Formula	Space group	System	Functional	Remark	Result
low quartz (silicon(IV) oxide)	-	H<sub>i</sub>-P<sub>Si</sub> complex, charge +1, spin 1/2, about C1 symmetry, nucleus: O with 2 Si at 1.62 Å, 3.22 Å from the atom with the most spin	r²SCAN on HSE06 geometries	this charge is never the stable one; in a test radical the isotropic part was over 25% off the all-electron value	isotropic ¹⁷O hyperfine coupling a -9.78 MHz; axial ¹⁷O hyperfine coupling b (A∥ = a + 2b) -2.08 MHz
monoclinic hafnium(IV) oxide	-	W<sub>Hf</sub>, charge +1, spin 1/2, about C1 symmetry, nucleus: O with 1 W at 2.08 Å and 3 Hf at 2.19 to 2.31 Å, 2.08 Å from the atom with the most spin, mean of 2 alike	r²SCAN on HSE06 geometries	in a test radical the isotropic part was over 25% off the all-electron value	isotropic ¹⁷O hyperfine coupling a -3.68 MHz; axial ¹⁷O hyperfine coupling b (A∥ = a + 2b) -5.63 MHz
indium gallium zinc oxide	P2/m	Zn<sub>Ga</sub>, Ga and Zn ordered in rows, charge 0, spin 1/2, about Cs symmetry, nucleus: O with 1 Zn at 2.00 Å and 3 In at 2.16 to 2.17 Å, 2.89 Å from the atom with the most spin, mean of 2 alike	DFT-HSE06	-	isotropic ¹⁷O hyperfine coupling a -2.92 MHz; axial ¹⁷O hyperfine coupling b (A∥ = a + 2b) -4.90 MHz; net spin on the atom (in its Voronoi cell) 0.025 electrons; net s spin on the atom (in its PAW sphere) 0.001 electrons; net p spin on the atom (in its PAW sphere) 0.024 electrons
α-aluminum(III) oxide	R-3c	V<sub>Al</sub>, charge +3, spin 2, about C1 symmetry, nucleus: O with 3 Al at 1.88 to 1.96 Å, with the most spin, mean of 3 alike	r²SCAN on HSE06 geometries	a lower, rearranged state exists; the state is in doubt; the ground state is unsure; in a test radical the isotropic part was over 25% off the all-electron value	isotropic ¹⁷O hyperfine coupling a -23.9 MHz; axial ¹⁷O hyperfine coupling b (A∥ = a + 2b) -27.7 MHz
wurtzite ZnO	P63mc	Ag on Zn's site, charge +1, spin 1, about Cs symmetry, nucleus: O with 3 Zn at 2.02 Å and 1 Ag at 2.13 Å, 2.13 Å from the atom with the most spin, mean of 2 alike	r²SCAN on HSE06 geometries	in a test radical the isotropic part was over 25% off the all-electron value	isotropic ¹⁷O hyperfine coupling a -29.1 MHz; axial ¹⁷O hyperfine coupling b (A∥ = a + 2b) -22.2 MHz
monoclinic ZrO2	P21/c	vacancy of O, charge +1, spin 1/2, on the O site with 3 Zr at a mean 2.09 Å, about C1 symmetry, nucleus: O with 3 Zr at 2.04 to 2.19 Å, 3.78 Å from the atom with the most spin	DFT-HSE06	-	isotropic ¹⁷O hyperfine coupling a -5.51 MHz; axial ¹⁷O hyperfine coupling b (A∥ = a + 2b) -1.35 MHz; quadrupole coupling eQVzz/h of ¹⁷O 0.99 MHz; field-gradient asymmetry η 0.81; net spin on the atom (in its Voronoi cell) 0.033 electrons; net s spin on the atom (in its PAW sphere) 0.001 electrons
ordered Hf<sub>0.5</sub>Zr<sub>0.5</sub>O<sub>2</sub>	Pc	V<sub>O</sub>, polar orthorhombic phase, Hf and Zr in alternate (001) planes, charge -1, spin 1/2, on the O site with 2 Hf and 2 Zr at a mean 2.19 Å, about C1 symmetry, nucleus: O with 2 Hf at 2.04 to 2.12 Å and 1 Zr at 2.15 Å, 4.39 Å from the atom with the most spin	PBEsol on HSE06 geometries	-	isotropic ¹⁷O hyperfine coupling a -5.79 MHz; axial ¹⁷O hyperfine coupling b (A∥ = a + 2b) -1.69 MHz; quadrupole coupling eQVzz/h of ¹⁷O 1.15 MHz; net spin on the atom (in its Voronoi cell) 0.024 electrons